Simulation summary

## amorphous Y2Si2O7, reaction Si-O + NH3 → Si-NH2 + H-O of one molecule with one Si-O bond, at one 1.65 Å bond picked for a low product, with the attacked Si bonded to 4 O, and the leaving O to 1 Si and 2 Y at angles of 92° and 122° to the bond
PBE0-D3(BJ) on r2SCAN+rVV10 geometries results
remark: barely checked against measurements; a learned potential made the glass; other bonds change too; probably about 0.2 eV too low, to judge by coupled cluster on molecules; the search is unsure in glasses with a metal; includes the molecule's move from another atom, where it may react more easily
activation barrier (from the molecule's lowest state beside the bond): 1.00 eV

## β-Si3N4(0001) with 6.0 OH and 6.0 NH per nm², etch step (*N)2(*NH)Si(OH) + H2O(g) + H2O(g) → (*N)(*NH)Si(OH)2 + *NH + H2O(g) (H2O breaking the Si-N back bond (to *N), with a second H2O as the proton's relay), 1.50 nm² cell
HSE06-D3(BJ)//r2SCAN+rVV10 results
remark: r2SCAN+rVV10 missed its lab check on barriers; the surface is metastable, as it has a lower form
activation barrier (from the adsorbed state): 2.23 eV
transition-state energy (relative to the separated reactants): 1.09 eV
reverse barrier (from an intermediate): 1.05 eV

## amorphous Nb2O5, reaction Nb-O + CH3OH → Nb-OCH3 + H-O of one molecule with one Nb-O bond, at one 3.39 Å bond picked for a low transition state, with the attacked Nb bonded to 5 O, and the leaving O to 2 Nb at angles of 113° and 134° to the bond
r2SCAN+rVV10 results
remark: barely checked against measurements; a learned potential made the glass; other bonds change too; probably about 0.2 eV too low, to judge by coupled cluster on molecules; the search is unsure in glasses with a metal; the attacked bond doesn't fully break
activation barrier (from the molecule's lowest state beside the bond): 0.28 eV

## α-cristobalite SiO2(101) with 4.9 NH2 per nm², reaction N-H* + ZrCp(NMe2)3 → N-Zr(C5H5)(NMe2)2* + HNMe2 (first ligand exchange), 1.63 nm² cell
r2SCAN+rVV10 results
remark: this method missed its lab check on barriers; the surface is metastable, as it has a lower form
activation barrier (from the adsorbed state): 0.43 eV
transition-state energy (relative to the separated reactants): -0.50 eV
reverse barrier (from the adsorbed products): 0.51 eV
overall barrier (largest rise from any state to a later one, desorption included): 0.43 eV

## otherwise clean GaAs(111)A-2×2, reaction AsH2C(CH3)3(g) + CH3* → AsHC(CH3)3* + CH4(g) (exchange with a surface group; the molecule's H atom bonds to the surface group's C atom, and the rest of the molecule stays on the surface) at a surface Ga atom, a neighbouring As bears H, 1.66 nm² cell
RPBE//r2SCAN+rVV10 results
remark: not checked against measurements
activation barrier (from the adsorbed state): 1.18 eV
transition-state energy (relative to the separated reactants): 1.17 eV
reverse barrier (from the adsorbed products): 1.70 eV

## hydroxylated monoclinic-phase HfO$_2$(-111) at 2.3 terminal plus 2.3 bridging OH per nm², reaction O-AlMe2* + H2O → O-AlMe(OH)* + CH4 (co-reactant's ligand exchange; following O-H* + AlMe3 → O-AlMe2* + CH4; the grafted Al is bonded to one O and one OH of the surface), simulation box cross-sectional area: 1.31 nm2
r2SCAN+rVV10 results
remark: this method missed its lab check on barriers; a higher saddle may lie on the way; the barrier may be largely the molecule's release from another site
activation barrier (from the adsorbed state): 0.99 eV
transition-state energy (relative to the separated reactants): -0.46 eV
reverse barrier (from the adsorbed products): 2.18 eV

## ZnF$_2$(110) with a single extra ZnF$_2$ formula unit, ligand transfer F* + BCl3 → Cl* + BFCl2, which hands Cl to the added Zn atom (originally bonded to 5 F), periodic surface cell, 1.65 nm² in area
r2SCAN+rVV10 results
remark: this method missed its lab check on barriers
activation barrier (from the adsorbed state): 0.19 eV
transition-state energy (relative to the separated reactants): -1.37 eV
reverse barrier (from the adsorbed products): 0.07 eV

## Si$_2$N$_2$O (amorphous, surface groups per nm²: 1.7 NH$_2$, 3.4 OH, 3.4 NH), etch step (*N)(*O)2Si(OH) + H2O(g) → (*O)2Si(OH)2 + *NH (H2O breaking the Si-N back bond), Si center with bond distances of 1.62, 1.63 and 1.63 Å to O and 1.71 Å to N before reaction, 1.71 Å bond cleaved, 1.18 nm² simulation cell
rev-vdW-DF2//r2SCAN+rVV10 results
remark: r2SCAN+rVV10 missed its lab check on barriers; a higher saddle may lie on the way; its edge-sharing tetrahedra may be unusually reactive; one patch of a glass that a learned potential made; one site of one small amorphous model; the surface is metastable, as it has a lower form
activation barrier (from the adsorbed state): 1.72 eV
transition-state energy (relative to the separated reactants): 0.77 eV
reverse barrier: 0.93 eV

## clean amorphous Al$_2$O$_3$ surface, etch step *AlF + HF(g) → *AlF-F + H (on 1 O) (HF splitting its H-F bond; once the site has reacted with 1 HF), at a site with one Al that starts bonded to F at 1.66, O at 1.71, O at 1.79 and O at 1.83 Å, 1.11 nm² cell
rev-vdW-DF2//r2SCAN+rVV10 results
remark: not checked against measurements; one patch of a glass that a learned potential made
activation barrier (from the adsorbed state): 0.34 eV
transition-state energy (relative to the separated reactants): -0.59 eV
reverse barrier: 0.47 eV

## bare monoclinic ZrO2(001), etch step *OH + *OH → *O + H2O(g) (H2O forming from OH and a neighbouring OH; once the site has reacted with 2 HCl), 1.07 nm² cell
RPBE//r2SCAN+rVV10 results
remark: not checked against measurements; the initial surface may have a lower form; the surface is metastable, as it has a lower form
activation barrier: 1.11 eV
overall barrier (largest rise from any state to a later one, desorption included): 1.11 eV

## adsorbate-free Al(111), reaction MoOCl4 → MoOCl3* + Cl* (dissociative adsorption), slab model with a 1.10 nm² lateral cell
r2SCAN+rVV10 results
remark: this method missed its lab check on barriers; a lower path may exist; a structure isn't fully relaxed; the saddle may be that of another motion
activation barrier (from the adsorbed state): 0.04 eV
transition-state energy (relative to the separated reactants): -3.30 eV
reverse barrier: 0.22 eV

## bare MgO(100) surface, ligand transfer O* + PCl3 → O-PCl2* + Cl*, which hands Cl to a top Mg atom (originally bonded to 5 O), periodic surface cell, 1.41 nm² in area
ωB97M-V//r2SCAN+rVV10 results
remark: not checked against measurements; a higher saddle may lie on the way; the saddle covers only a later part of the step; the saddle may be that of another motion
activation barrier (from the adsorbed state): 0.45 eV
transition-state energy (relative to the separated reactants): -1.09 eV

## adsorbate-free Ir(111), reaction F* + SiMe3* → SiMe3F (ligand's removal by a reducing agent's fragment; following SiMe3F → SiMe3* + F*; the grafted Si is bonded to one Ir of the surface), slab model with a 1.02 nm² lateral cell
RPBE//r2SCAN+rVV10 results
remark: not checked against measurements
activation barrier: 0.66 eV

## bare TiN(100) surface, reaction SiCl3* → SiCl2* + Cl* (further dissociation; following Si2Cl6 → SiCl3* + SiCl3*; the grafted Si is bonded to no atom of the surface; SiCl3 = trichlorosilyl), slab model with a 1.16 nm² lateral cell
RPBE//r2SCAN+rVV10 results
remark: not checked against measurements; its electronic state is in doubt
activation barrier: 0.78 eV
reverse barrier: 0.35 eV

## adsorbate-free Ta(110), reaction Hf(NMe2)4 → Hf(NMe2)3* + NMe2* (dissociative adsorption), slab model with a 1.23 nm² lateral cell
rev-vdW-DF2//r2SCAN+rVV10 results
remark: r2SCAN+rVV10 missed its lab check on barriers
activation barrier (from the adsorbed state): 0.53 eV
transition-state energy (relative to the separated reactants): -2.33 eV
reverse barrier: 0.04 eV

## hydrogen-terminated germanium (111) with one Ge-H bond per top-layer atom, etch step (*Ge)GeBr3 → *GeBr + GeBr2(g) (GeBr2 leaving), simulation box with 1.25 nm² in-plane area
r2SCAN+rVV10 results
remark: this method missed its lab check on barriers
activation barrier: 1.04 eV
overall barrier (largest rise from any state to a later one, desorption included): 1.06 eV